- bare W(110) versus amorphous Si3N4 with 4.3 NH2 and 4.3 NH per nm², initial uptake of MoCl5 after the inhibitor iodoethane (100 Pa; a full layer wherever it stays), precursor at 10 Pa: transition-state theory on optB88-vdW//r²SCAN+rVV10 (no better than guessing on published processes) (remark: r2SCAN+rVV10 missed its lab check on sticking probabilities; first steps on ideal surfaces, not a film's selectivity; one patch of a glass that a learned potential made; the limits are for a further step that takes 1 s or no time; the slab has a lower form; this approach missed its lab check on selectivity; uptake on Si3N4 may be too high; uptake on W(110) is rough) lower bound on log10(r_uptake on W(110) / r_uptake on Si3N4) at 400 °C -3.5, lower bound on log10(r_uptake on W(110) / r_uptake on Si3N4) at 550 °C -5.9, upper estimate of log10 of the uptake rate on W(110) relative to Si3N4 at 400 °C 0.0, upper estimate of log10 of the uptake rate on W(110) relative to Si3N4 at 550 °C 0.4